At the TASK level, a Ga dangling bond (backed by three N) with Si in place of the Ga near the interface of SiO2 on the polar faces of GaN (0.6 Å deep in GaN, interface 1, Ga-face (0001) GaN/SiO2) (remark: one site in one model; shallow levels aren't counted) shows an equilibrium charge state with EF = E_VBM of GaN of 2 e and a q(EF = E_CBM), GaN of 0.00 e.
According to HISS, an N vacancy near the interface of Si3N4 on the polar faces of GaN (a-Si3N4/GaN(0001) Ga-face, interface 1, 1.5 Å into the a-Si3N4, site bonded to 1 Ga and 2 Si) (remark: one site in one model; shallow levels aren't counted; the defect moves or rebonds away from this site) has an equilibrium charge state with EF = E_VBM of GaN of 1 e and a q(EF = E_CBM), GaN of -1 e.
At the HSE06 level, oxygen vacancy (V_O) in the vicinity of the Al2O3/GaN(0001) interface (Al2O3/GaN interface #1 (Ga-polar, (0001)), 3.1 Å on the amorphous Al2O3 side, bonded to 3 Al) (remark: one site in one model; shallow levels aren't counted; a lower structure may be missing) shows an equilibrium charge state with EF = E_VBM of GaN of 2 e and a q(EF = E_CBM), GaN of 0.00 e.
According to r2SCAN, an interstitial H atom near the interface of Al0.5Ga0.5N strained in-plane to GaN(0001) (5.3 Å from interface 1 on the GaN side, Ga-polar GaN(0001)/Al0.5Ga0.5N, bound to 1 N in the +1 charge state and 3 Ga in the -1 state) (remark: one site in one model; shallow levels aren't counted) has an equilibrium charge state with EF = E_VBM of GaN of 1 e and a q(EF = E_CBM), GaN of -1 e.
At the HISS level, an N vacancy near the interface of pseudomorphic Al0.25Ga0.75N on GaN(0001) (4.1 Å into the Al0.25Ga0.75N from interface 2, the N face, (000-1), of GaN against Al0.25Ga0.75N, at a site bonded to 1 Al + 3 Ga) (remark: one site in one model; shallow levels aren't counted) shows an equilibrium charge state with EF = E_VBM of GaN of 3 e and a q(EF = E_CBM), GaN of -1 e.
According to r2SCAN, an N dangling bond (backed by three Ga) near the interface of Al2SiO5 on GaN(0001) (1.2 Å into the GaN from interface 2, the N face, (000-1), of GaN against Al2SiO5) (remark: one site in one model; shallow levels aren't counted) has an equilibrium charge state with EF = E_VBM of GaN of 1 e and a q(EF = E_CBM), GaN of -1 e.